{"compound": "4H-SiC", "space_group": "P63mc", "system": "Mg on Si's site next to P on Si's site, 4H polytype, charge 0, C1 symmetry, atom: the defect's P, with 4 C as neighbours", "method": "HSE06 at r2SCAN's lattice", "Einstein frequency along the stiffest axis (all other atoms fixed) [1/cm]": 569}